Calculations on Mg2RuIrP2 in Ibam with r²SCAN yield a Ru quadrupolar coupling constant CQ (absolute value) of 25.9 MHz, a highest Ru NQR frequency of 6.99 MHz, an EFG tensor eigenvalue Vzz for P of -5.83 ×10²¹ V/m² and a phosphorus electric field gradient (EFG) asymmetry parameter of 0.13. Calculations on PmCuOS in P4/nmm with r²SCAN yield an O quadrupolar coupling constant CQ (absolute value) of 0.757 MHz, a highest O NQR frequency of 0.227 MHz, an EFG tensor eigenvalue Vzz for S of -1.24 ×10²¹ V/m², a sulfur electric field gradient (EFG) asymmetry parameter of 0.00, a S quadrupolar coupling constant CQ (absolute value) of 2.08 MHz and a highest S NQR frequency of 1.04 MHz. Calculations on Tb2Cu(SO4)2(OH)4 in P21/c with r2SCAN+U yield a S quadrupolar coupling constant CQ (absolute value) of 4.30 MHz and a highest S NQR frequency of 2.33 MHz. With r2SCAN+U, we obtain for Ba2NiFe10Sn2O22 in P-3m1 a Ni quadrupolar coupling constant CQ (absolute value) of 3.09 MHz, a highest Ni NQR frequency of 1.55 MHz, an EFG tensor eigenvalue Vzz for Sn of 1.27 ×10²¹ V/m² and a tin electric field gradient (EFG) asymmetry parameter of 0.00. Calculations on Na2CaCuBr5 in Cmc21 with r2SCAN+rVV10 yield a Cu quadrupolar coupling constant CQ (absolute value) of 10.4 MHz and a highest Cu NQR frequency of 5.49 MHz. With r²SCAN, we obtain for BaPd3AsP in Cmcm an As quadrupolar coupling constant CQ (absolute value) of 132 MHz, a highest As NQR frequency of 69.2 MHz, an EFG tensor eigenvalue Vzz for P of -4.23 ×10²¹ V/m² and a phosphorus electric field gradient (EFG) asymmetry parameter of 0.70. Calculations on KLaUS4 in Imma with r2SCAN+rVV10 yield a La quadrupolar coupling constant CQ (absolute value) of 60.7 MHz and a highest La NQR frequency of 12.9 MHz. With r²SCAN, we obtain for LaPd2Au in P4/mmm a Pd quadrupolar coupling constant CQ (absolute value) of 165 MHz and a highest Pd NQR frequency of 48.6 MHz. With r2SCAN+rVV10, we obtain for Tl3Bi2TiTe6 in C2/m a Ti quadrupolar coupling constant CQ (absolute value) of 35.8 MHz and a highest Ti NQR frequency of 7.51 MHz. With r2SCAN+rVV10, we obtain for CsBCl3 in Pnnm a B quadrupolar coupling constant CQ (absolute value) of 2.44 MHz and a highest B NQR frequency of 1.22 MHz. Calculations on Rb2KGeBr5 in Cmc21 with r2SCAN+rVV10 yield a Ge quadrupolar coupling constant CQ (absolute value) of 23.3 MHz and a highest Ge NQR frequency of 3.67 MHz. Calculations on CrPaOsO6 in P-31c with r2SCAN+U yield an O quadrupolar coupling constant CQ (absolute value) of 4.83 MHz and a highest O NQR frequency of 1.41 MHz. With r2SCAN+rVV10, we obtain for Ba2N2I in C2/c a N quadrupolar coupling constant CQ (absolute value) of 2.34 MHz, a highest N NQR frequency of 2.06 MHz, an EFG tensor eigenvalue Vzz for I of 9.47 ×10²¹ V/m², an iodine electric field gradient (EFG) asymmetry parameter of 0.46, an I quadrupolar coupling constant CQ (absolute value) of 158 MHz and a highest I NQR frequency of 45.5 MHz. Calculations on NaRuCl6 in R-3m with r2SCAN+rVV10 yield a Ru quadrupolar coupling constant CQ (absolute value) of 9.85 MHz, a highest Ru NQR frequency of 2.95 MHz, an EFG tensor eigenvalue Vzz for Cl of 18.8 ×10²¹ V/m², a chlorine electric field gradient (EFG) asymmetry parameter of 0.12, a Cl quadrupolar coupling constant CQ (absolute value) of 37.2 MHz and a highest Cl NQR frequency of 18.7 MHz. Calculations on MgZnSeS in R3m with r²SCAN yield a S quadrupolar coupling constant CQ (absolute value) of 5.59 MHz and a highest S NQR frequency of 2.80 MHz. Calculations on LaPd6In in P4/mmm with r²SCAN yield an In quadrupolar coupling constant CQ (absolute value) of 40.6 MHz and a highest In NQR frequency of 6.77 MHz.